Calculated properties

At the r²SCAN level, magnesium-doped 4H-SiC (P6_3mc) with [Mg_Si] = 7.6×10²⁰ cm⁻³ (1.56% of that sublattice) (periodic array of neutral dopants, site beside 4 C (quasi-cubic), at the undoped r2SCAN lattice, site symmetry 3m) (remark: not checked against measurements; another form is close in energy, and other methods may prefer it) shows an average relative change in lattice parameter for an unconstrained cell of 0.186 %, a relative change in lattice parameter c on relaxing the cell of 0.180 %, a fractional change in lattice spacing normal to c if the supercell were relaxed of 0.189 %, a doping-induced linear strain coefficient β (ε = βN) of 2.46 Å3 and a calculated change in Eg due only to the lattice strain from the dopants of 0.001 eV. At the optB88-vdW//rev-vdW-DF2 level, the reaction Al(N(CH3)2)2* → Al(N(CH3)2)* + N(CH3)2* on Al/Cu-terminated θ-CuAl2(101) (remark: this method puts whole depositions too far uphill) shows a reaction energy relative to isolated adsorbed species, without coadsorbate interactions of -0.08 eV. At the r²SCAN level, an O atom (bonded to 3 In and 1 Zn; to 4 In and 1 Zn without the defect; 2.68 Å from the defect) at interstitial H (charge -1; as H on metal; nearest metals In at 1.8 Å, In at 2.0 Å, Zn at 2.5 Å, Zn at 2.7 Å and In at 2.9 Å) in non-crystalline In–Ga–Zn oxide with [In]:[Ga]:[Zn] = 5:1:3 (remark: not checked against measurements; a learned potential made the glass; usually not the lowest form at this charge; without the cell's charged background, about 0.2 eV higher per unit of positive charge; with the core hole its sign may differ) shows an O 1s binding energy shift without final-state effects, relative to the O average in the defect-free film of -0.31 eV and an O 1s binding energy shift without final-state effects, relative to the same atom in the absence of the defect of -0.30 eV. At the r²SCAN level, a Ga atom (bonded to 5 O at 1.86 to 2.05 Å) in amorphous In-Ga mixed oxide with a molar In-to-Ga ratio of 2:1 (no defects, quench #8) (remark: such values missed their lab check; a learned potential made the glass) shows a nuclear quadrupole coupling constant C_Q of ⁷¹Ga of -8.8 MHz and an EFG tensor asymmetry of 0.60. According to TASK on r²SCAN geometries, Ga-site-doped GaP (F-43m) with 7.7×10²⁰ Si atoms per cm³ (3.12% of that sublattice) (periodically repeated neutral dopants, lattice constants fixed at the undoped r2SCAN values, no SOC) (remark: not checked against measurements; the sampled k-points may miss some valleys) has a penetration of the Fermi level into the conduction band of 0.216 eV. According to optB88-vdW on rev-vdW-DF2 geometries, an ordered monolayer of the thiol C6H6S (R-SH → RS* + ½ H2, R = phenyl) on bare (110) surface of RuAl (3.19 molecules per square nanometre, with 2 in the computational cell) (remark: not checked against measurements; r2SCAN+rVV10's magnetism here may be an artefact; noisy by about 0.05 eV) has a WF of the uncoated surface of 4.92 eV. According to optB88-vdW on rev-vdW-DF2 geometries, an ordered monolayer of the amine C18H39N (R-NH2 → RNH2*, R = octadecyl) on unmodified copper (110) (remark: this kind of calculation missed its lab check) has a surface coverage that minimizes the energy per molecule (out of 3.72, 4.46 and 5.58) of 4.46 molecules/nm². According to LC-ωPBE-D3(BJ)/SMD//B3LYP-D4 with no outer waters and a literature proton hydration energy, the aqueous equilibrium [Mn(C6H5O7)(H2O)4]⁻ + H2O ⇌ [Mn(C6H5O7)(OH)(H2O)4]²⁻ + H⁺ (ligand, in any protonation state: citrate) (remark: the same calculation in ωB97M-V/SMD missed its lab check; the method's mean absolute error on like measurements is 4.1 log units) has a pK_a at 25 °C of 18.6. According to r²SCAN, a hydroxyl's O at interstitial H (charge -1; with two electrons trapped on metals) in InGaZnO4 in the amorphous phase (remark: such values missed their lab check; a learned potential made the glass; some sites may ionize in a larger cell; some sites aren't minima in HSE06; most sites include a lasting rearrangement of the glass; most sites are probably less stable than at charge +1) has an absolute value of C_Q(¹⁷O), averaged over 64 sites of 5.70 MHz, a smallest absolute ¹⁷O quadrupole coupling constant C_Q among 64 sites of 3.89 MHz, a maximum magnitude of the ¹⁷O quadrupolar coupling constant C_Q over 64 sites of 7.53 MHz, a standard deviation (1σ) of the magnitude of the ¹⁷O quadrupolar coupling constant C_Q over 64 sites of 0.85 MHz and an average absolute quadrupolar coupling constant C_Q of O-17, 5 sites bonded to 2 Ga of 6.29 MHz. According to rev-vdW-DF2, the reaction Mo(CH3NCH2)(N(CH3)2)* → Mo(N(CH3)2)* + CH3NCH2* on Si-terminated Mo3Si(110) precovered with 14.8 Si per nm² (1.35 nm² surface supercell) (remark: the layer has a lower arrangement that the search missed; the saddle has no imaginary mode on a rigid slab) has a transition-state Mo–N bond length for the bond being broken of 3.62 Å, a net Bader charge on the adsorbate in the activated complex of -1.05 e and a ZPVE correction to the forward barrier height of -0.04 eV. According to r²SCAN, cubic NZr (Fm-3m) (stretched along [100] with all other stress components relaxed to a constant 2 GPa hydrostatic tension, stress and strain in excess of their hydrostatic values) (remark: past the first instability in r2SCAN) has a ΔH at tensile strain ε = 10% of 125.3 meV/atom, a ΔH at tensile strain ε = 12.5% of 177.3 meV/atom and a ΔH at tensile strain ε = 15% of 228.6 meV/atom. According to r²SCAN+rVV10, the band of the rock of CH3 bonded to N (mixed with the antisymmetric deformation of CH3 bonded to N; the highest in wavenumber of 3 such; 4 modes per cell) at the reacting site after the step Ti(NMe2)4 → Ti(NMe2)3* + NMe2* on Ru(0001) (clean) (1.0 nm² supercell) (remark: not checked against measurements; the product may have lower forms) has an infrared band strength per cell for out-of-plane polarisation of 9.5 km/mol. At the rev-vdW-DF2 level, N2H4* → NH2NH* + H* on Mo(110) precovered with 5.3 Cl/nm² (1.12 nm² surface supercell) (remark: this method missed its lab check on clean surfaces' barriers; the layer rearranges into a higher form than its reference, and a lower one may exist; any barrier to entering the layer is left out) shows an energy of the activated complex relative to the reactant in the gas phase of -0.77 eV. At the ωB97M-V/SMD//B3LYP-D4 level, the Ge–H oxidation reaction between the germanium model cluster Ge(GeH3)(OH)2-H and H2O2 in water (3 extra explicit H2O, [etchant] = 1 M, multistep oxidation pathway) (remark: this method missed its lab check) shows a ΔG of the reactant complex vs. separated reactants (25 °C) of 17.9 kJ mol⁻¹, a free energy of the adduct intermediate relative to the isolated reactants at 25 °C of 87.9 kJ mol⁻¹, a free energy of the second transition state (formation of the H-O bond with cleavage of the Ge-H and O-O bonds) with respect to the isolated reactants at 25 °C of 146.0 kJ mol⁻¹ and a free energy of the product complex with respect to the isolated reactants at 25 °C of -362.9 kJ mol⁻¹. At the HISS level, a defect pair of fluorine at an interstitial site and substitutional lithium on the gallium site (F_i–Li_Ga) in wurtzite GaN (M_tot = 1 μ_B at q = 0, M_tot = 0 μ_B at q = -1) (remark: the same atoms are lower as another defect; such values missed their lab check) shows a Franck–Condon shift dFC in charge state 0, from the geometry of charge state -1 of 0.86 eV, a Huang–Rhys factor in charge state 0, starting from the geometry of charge state -1 of 22, an effective harmonic phonon energy of the q = 0 potential energy curve in the 0/-1 configuration coordinate diagram of 35 meV, a Franck–Condon shift dFC in charge state -1, from the geometry of charge state 0 of 0.91 eV, a Huang–Rhys factor in charge state -1, starting from the geometry of charge state 0 of 21 and an effective harmonic phonon energy of the q = -1 potential energy curve in the 0/-1 configuration coordinate diagram of 39 meV. At the PBEsol level, the band of the skeletal bend at CH bonded to two C and Pt (mixed with the skeletal bend at C bonded to three C and Pt; one mode per cell) at the reacting site after the step Pt(MeCp)Me3 → C9H15Pt* + H* (Pt(MeCp)Me3 dissociates at a C-H bond of the ring's methyl) on Ir(111) surface with a (2×2) overlayer of O in fcc hollows at 0.25 ML coverage (1.0 nm² supercell) (remark: such values missed their lab check in r2SCAN+rVV10; the product may have lower forms) shows a harmonic normal-mode frequency of 516 cm^-1. At the ωB97M-V/SMD//B3LYP-D4 level, the cleavage of the Si–O bond in Si(OH)3-OH by aqueous H3PO4 (no extra explicit waters, [etchant] = 1 mol/L, by an associative mechanism) (remark: this method missed its lab check) shows an electronic part (gas phase) of the Gibbs activation barrier at 25 °C of -24.6 kJ mol⁻¹, a continuum solvation contribution to the Gibbs energy of activation at 25 °C of 34.3 kJ mol⁻¹, a ΔZPE term of the free-energy barrier ΔG‡ at 25 °C of 1.0 kJ mol⁻¹, a thermal contribution to the activation enthalpy (excluding zero-point energy) at 25 °C of -1.3 kJ mol⁻¹ and an entropic component of the activation free energy (−TΔS, 25 °C) of 50.7 kJ mol⁻¹. According to r²SCAN+rVV10, antipolar Pbca-ZrO2 with 12.5% of the host cations replaced by lanthanum and 6.25% by tungsten (zero stress, one Zr26La4W2O64 special quasirandom structure (SQS)) has a volume per cation site of 35.06 Å3. At the RPBE//r²SCAN+rVV10 level, the reaction NH2* → NH* + H* (ligand's decomposition on a metal; following NH3 → NH2* + H) on bare Al(111) (1.10 nm² cell) (remark: not checked against measurements) shows an energy of the products relative to the reactants of -0.13 eV. At the rev-vdW-DF2 level, the reaction Zr(CH3O)* + H* → Zr* + CH3OH* on Si-terminated ZrSi2(021) (axes c < a < b) (remark: this method puts whole depositions too far uphill) shows a reaction energy relative to isolated adsorbed species, without coadsorbate interactions of 1.92 eV. At the HSE06 on r²SCAN geometries level, an O atom (bonded to 4 In; 3.11 Å from the defect) at an O vacancy (charge 0; the missing O was bonded to 4 In; nearest metals In at 1.9 Å, In at 2.1 Å, In at 2.3 Å, In at 2.8 Å and In at 3.9 Å) in In2O3 in the amorphous phase (remark: such values missed their lab check; a learned potential made the glass; the structure isn't a minimum in HSE06; it may ionize in a larger cell) shows a ¹⁷O quadrupolar coupling constant C_Q of 3.51 MHz. At the r²SCAN level, an O atom (bonded to 3 In; 2.37 Å from the defect) at an O vacancy (charge +2; the missing O was bonded to 4 In; nearest metals In at 2.0 Å, In at 2.2 Å, In at 2.3 Å, In at 2.3 Å and Ga at 3.4 Å) in non-crystalline In–Ga–Zn oxide with [In]:[Ga]:[Zn] = 10:1:1 (remark: such values missed their lab check; a learned potential made the glass) shows a ¹⁷O quadrupolar coupling constant C_Q of 2.64 MHz and an EFG tensor asymmetry of 0.82. At the r²SCAN+rVV10//rev-vdW-DF2 level, Al(N(CH3)2)F adsorbed on Al-terminated D023-ZrAl3(110) (remark: the same calculation in rev-vdW-DF2 missed its lab check) shows an E_f [Al(s)/CH4(g)/NH3(g)/HF(g)/H2(g) references] of -1.38 eV. At the HSE06 level, a defect pair of lithium at an interstitial site and substitutional zirconium on the silicon site (Li_i–Zr_Si) in quartz (O2Si) (P3221) (charge 0, spin 1/2, about C2 symmetry, nucleus: O with 1 Si at 1.59 Å and 1 Zr at 1.95 Å, 1.95 Å from the atom with the most spin, mean of 2 alike) shows a p-projected spin magnetization within the atom's PAW sphere of -0.004 electrons.